Calculated properties

Mn impurity at the Σ9 (221)[1-10] symmetric tilt grain boundary in face-centered cubic Cu, 0.77 nm² per solute atom / r²SCAN (remark: only its sign was checked against measurements) / Rice-Wang ΔW_sep per solute, most favorable free-surface site on either side of the fracture (< 0 embrittling) -0.05 eV / ΔW_sep (solute at its lowest-energy fracture-surface site) -0.01 J m-2
Co replacing Cu at the (112)[1-10] STGB in θ-CuAl2, 0.83 nm² per solute atom / PBEsol (remark: not checked against measurements; the fracture surfaces are metastable) / ΔW_sep per solute atom (Rice-Wang), as-cleaved solute site, negative for embrittlement 0.75 eV
Ru (hcp) sigma-7 (21-30)[0001] symmetric tilt boundary containing W, 0.61 nm² per solute atom / r²SCAN (remark: only its sign was checked against measurements; the host has moments that may be an artifact) / Rice-Wang ΔW_sep per solute, most favorable free-surface site on either side of the fracture (< 0 embrittling) 0.04 eV / ΔW_sep (solute at its lowest-energy fracture-surface site) 0.01 J m-2
Ni-substituting Sn at the [001] symmetric tilt Σ5 (310) grain boundary in CsCl-type NiAl, 0.78 nm² per solute atom / RPBE (remark: not checked against measurements) / Rice-Wang ΔW_sep per solute, most favorable free-surface site on either side of the fracture (< 0 embrittling) -2.53 eV
Cu substituting for Ru at the metastable form of the coincidence interface of RuAl(110) with O-terminated α-quartz SiO2(0001), A = 1.26 nm² per solute, coincidence lattice of 10:6 surface meshes, azimuthal rotation 0°, SiO2 strained by 1.1% and -1% / RPBE (remark: the same calculation in r2SCAN missed its lab check; an idealized interface, with no sites tried inside the SiO2; the partner has distorted; the clean interface may be only metastable; the fracture surfaces are metastable; the host has moments that may be an artifact; the interface was relaxed in a higher electronic state; the conductor would break within itself first; the bare oxygen-rich face may have a lower form) / change in ideal work of separation per segregant atom, Rice-Wang thermodynamic model, segregant on the RuAl fracture surface (negative if embrittling) 0.39 eV
interstitial H at the metastable form of the coincidence interface of Al-terminated θ-CuAl2(001) with N-terminated WC-type TaN(0001), A = 1.08 nm² per solute, coincidence lattice of 3:15 surface meshes, azimuthal rotation 15°, TaN strained by 0.1% and -3.7% / PBEsol (remark: the same calculation in r2SCAN missed its lab check; an idealized interface, with no sites tried inside the TaN; the clean interface may be only metastable; a lower structure may exist; the fracture surfaces are metastable; the conductor would break within itself first) / change in ideal work of separation per segregant atom, Rice-Wang thermodynamic model, segregant on the TaN fracture surface (negative if embrittling) -1.21 eV
Al-substituting Si at the [001] symmetric tilt Σ5 (210) grain boundary in CsCl-type RuAl, 1.19 nm² per solute atom / r²SCAN (remark: not checked against measurements; the host has moments that may be an artifact) / ΔW_sep per solute atom (Rice-Wang), as-cleaved solute site, negative for embrittlement 0.60 eV / change in the Griffith work of interfacial separation due to the solute (solute left at the site where cleavage finds it) 0.08 J m-2 / surface segregation energy from a substitutional site in bulk RuAl, solute left at its as-cleaved site (negative if bound) 0.21 eV
hydrogen at the [1-10] tilt Σ3 (111) symmetric coincidence-site-lattice grain boundary in BCC Mo, 0.69 nm² per solute atom / RPBE (remark: only its sign in r2SCAN was checked against measurements) / Rice-Wang ΔW_sep per solute, most favorable free-surface site on either side of the fracture (< 0 embrittling) -0.31 eV
Σ5 (310)[001] symmetric tilt grain boundary in CsCl-type IrAl containing interstitial N, 0.85 nm² per solute atom / r²SCAN (remark: not checked against measurements) / ΔW_sep per solute atom (Rice-Wang), as-cleaved solute site, negative for embrittlement 0.33 eV / change in the Griffith work of interfacial separation due to the solute (solute left at the site where cleavage finds it) 0.06 J m-2 / ΔE_seg,FS of an interstitial solute from bulk IrAl, no solute repositioning after cleavage (negative if bound) -2.64 eV
Re at the coincidence interface of Mo(110) with β-Si3N4(0001), one solute atom per 1.05 nm², matched at 15:2 surface cells, rotated by 19.5°, Si3N4 strained by 3.6% and 1.5% / r²SCAN (remark: this method missed its lab check; an idealized interface, with no sites tried inside the Si3N4; the fracture surfaces are metastable; may not be fully relaxed; includes a transfer of charge that parted faces wouldn't have) / change in ideal work of separation per segregant atom, Rice-Wang thermodynamic model, segregant on the Si3N4 fracture surface (negative if embrittling) 1.58 eV / areal change in work of separation caused by the solute (negative if embrittling), solute on the Si3N4 fracture surface 0.24 J m-2
Cl substituting for Al at the coincidence interface of Al3Sc(111) with N-terminated WC-type TaN(0001), one solute atom per 0.87 nm², matched at 1:4 surface cells, rotated by 0°, TaN strained by -1.6% and -1.6% / r²SCAN (remark: this method missed its lab check; an idealized interface, with no sites tried inside the TaN; the fracture surfaces are metastable; the conductor would break within itself first) / change in ideal work of separation per segregant atom, Rice-Wang thermodynamic model, segregant on the TaN fracture surface (negative if embrittling) -2.76 eV / areal change in work of separation caused by the solute (negative if embrittling), solute on the TaN fracture surface -0.51 J m-2
interstitial O segregated to the IrAl(110)/WC-structured TaN(0001) interface with Ta termination of the TaN, A = 1.14 nm² per solute, coincidence lattice of 9:16 surface meshes, azimuthal rotation 5.9°, TaN strained by -0.4% and -4.2% / PBEsol (remark: the same calculation in r2SCAN missed its lab check; an idealized interface, with no sites tried inside the TaN; the conductor would break within itself first) / change in ideal work of separation per segregant atom, Rice-Wang thermodynamic model, segregant on the IrAl fracture surface (negative if embrittling) -0.26 eV
Si solute atom at the Σ3 (112) symmetric tilt grain boundary about [1-10] in fcc Ir, 0.72 nm² per solute atom / RPBE (remark: only its sign in r2SCAN was checked against measurements) / Rice-Wang ΔW_sep per solute, most favorable free-surface site on either side of the fracture (< 0 embrittling) -1.15 eV
S impurity at the Σ9 (114)[1-10] symmetric tilt grain boundary in face-centered cubic Rh, 1.23 nm² per solute atom / RPBE (remark: only its sign in r2SCAN was checked against measurements; the fracture surfaces are metastable) / ΔW_sep per solute atom (Rice-Wang), as-cleaved solute site, negative for embrittlement -1.83 eV
Cu segregant at the Al-terminated Mo(110)/α-Al2O3(0001) coincidence interface, A = 0.77 nm² per solute, coincidence lattice of 11:4 surface meshes, azimuthal rotation 7.1°, Al2O3 strained by 2.4% and -3.9% / RPBE (remark: the same calculation in r2SCAN missed its lab check; an idealized interface, with no sites tried inside the Al2O3; the cell's two interfaces act on each other across the thin layer) / Rice-Wang change in work of separation per solute atom, solute on the Mo fracture surface (negative if embrittling) -0.35 eV
Cu-for-Si substitution at the Σ11 (113)[1-10] symmetric tilt grain boundary in cubic fluorite-type CoSi2, 0.94 nm² per solute atom / PBEsol (remark: not checked against measurements; the fracture surfaces are metastable) / Rice-Wang ΔW_sep per solute, most favorable free-surface site on either side of the fracture (< 0 embrittling) -0.31 eV
interstitial C at a Σ5 (310)[001] symmetric tilt grain boundary in C1-structured NiSi2, 0.92 nm² per solute atom / r²SCAN (remark: not checked against measurements; the fracture surfaces are metastable; the cut leaves faces that lie above the crystal's plain ones) / ΔW_sep per solute atom (Rice-Wang), as-cleaved solute site, negative for embrittlement 0.27 eV / change in the Griffith work of interfacial separation due to the solute (solute left at the site where cleavage finds it) 0.05 J m-2 / ΔE_seg,FS of an interstitial solute from bulk NiSi2, no solute repositioning after cleavage (negative if bound) -2.08 eV
Nb at the coincidence boundary between Mo (110) and Ru (0001), 1 solute per 1.05 nm², 15:16 surface unit cell match, twist angle 24.7°, Ru strain 3% and 0.9% / RPBE (remark: the same calculation in r2SCAN missed its lab check; an idealized interface, with no sites tried inside the Ru) / Rice-Wang change in work of separation per solute atom, solute on the Ru fracture surface (negative if embrittling) 0.60 eV
interstitial O at the metastable form of the coincidence interface of C54 TiSi2(001) with N-terminated TiN(111), one solute atom per 1.38 nm², matched at 7:19 surface cells, rotated by 4.2°, TiN strained by -3.1% and -3.6%, with a the shortest axis and c the longest / RPBE (remark: the same calculation in r2SCAN missed its lab check; an idealized interface, with no sites tried inside the TiN; the clean interface may be only metastable; the fracture surfaces are metastable; the host has moments that may be an artifact; the conductor would break within itself first) / change in ideal work of separation per segregant atom, Rice-Wang thermodynamic model, segregant on the TiN fracture surface (negative if embrittling) 2.61 eV
P at the coincidence interface of Ir(111) with N-terminated TiN(111), one solute atom per 1.02 nm², matched at 16:13 surface cells, rotated by 13.9°, TiN strained by 0.8% and 0.8% / r²SCAN (remark: this method missed its lab check; an idealized interface, with no sites tried inside the TiN) / Rice-Wang change in work of separation per solute atom, solute on the Ir fracture surface (negative if embrittling) -0.34 eV / areal change in interface separation energy caused by the solute, solute left on the Ir surface -0.05 J m-2
H impurity at the coincidence-matched Rh(111)/bilayer-graphene heterointerface, one solute in every 0.81 nm², 13:16 surface cells coincident, 13.9° twist, graphene lattice strained by -1.6% and -1.6% / r2SCAN+rVV10 (remark: the same calculation in r2SCAN missed its lab check; an idealized interface, with no sites tried inside the graphene; the host has moments that may be an artifact) / Rice-Wang change in work of separation per solute atom, solute on the Rh fracture surface (negative if embrittling) -0.09 eV / areal change in interface separation energy caused by the solute, solute left on the Rh surface -0.02 J m-2
H at the coincidence boundary between Rh (111) and Ti (0001), 1 solute per 1.00 nm², 16:13 surface unit cell match, twist angle 13.9°, Ti strain 1.6% and 1.6% / RPBE (remark: the same calculation in r2SCAN missed its lab check; an idealized interface, with no sites tried inside the Ti; the conductor would break within itself first) / Rice-Wang change in work of separation per solute atom, solute on the Rh fracture surface (negative if embrittling) 0.12 eV
Cl substituting for Sc at the coincidence interface of Al3Sc(111) with two sheets of graphene, one solute in every 0.87 nm², 3:16 surface cells coincident, 30° twist, graphene lattice strained by 1.8% and 1.8% / RPBE+D4 (remark: the same calculation in r2SCAN missed its lab check; an idealized interface, with no sites tried inside the graphene) / change in ideal work of separation per segregant atom, Rice-Wang thermodynamic model, segregant on the Al3Sc fracture surface (negative if embrittling) -0.42 eV
interstitial B at the coincidence interface of C54 TiSi2(001) with bcc Ta(110), area per solute atom 1.18 nm², surface unit cell ratio 6:15, rotation angle 10.7°, Ta strain 1.6% and 0.2%, axis convention a < b < c / RPBE (remark: the same calculation in r2SCAN missed its lab check; an idealized interface, with no sites tried inside the Ta; the conductor would break within itself first) / change in ideal work of separation per segregant atom, Rice-Wang thermodynamic model, segregant on the TiSi2 fracture surface (negative if embrittling) 0.30 eV